Calculated properties

crystal; space group; case; method; remark; result
La3BO3N2; Pnma, orthorhombic; vacancy on the oxygen sublattice, site 4c at 0.4 0.25 0.42, in the growth that favours it most; r²SCAN with HSE06 band edges; further charges may be stable; defect formation energy at the valence band maximum (q = 0) 0.73 eV
t-ZrO2 (100) with a cubic PbSe (110) overlayer; -; -; r²SCAN+rVV10 with HSE06 band edges; this method missed its lab check; CBO (film relative to the substrate) -2.49 eV
RhPt2Cu; Cmmm, orthorhombic; -; r²SCAN; -; "EFG Vzz (Pt) 5.33 ×10²¹ V/m²; asymmetry parameter of the electric field gradient at Pt 0.64"
Fe4Rh5In; P4/mmm, tetragonal; -; r²SCAN with spin–orbit coupling; -; "magnetocrystalline anisotropy constant -0.75 MJ/m³; MAE -0.17 meV per magnetic atom"